With r2SCAN meta-GGA, we obtain for tetragonal C5GeSi4 (I-4, no. 82) a hole mass (harmonic mean over directions) of 0.455 m_e, a shear modulus (Hill average) of 195.1 GPa, a Young's modulus (Hill average) of 451.5 GPa, an elastic constant C11 of 440.8 GPa and an elastic constant C12 of 88.17 GPa.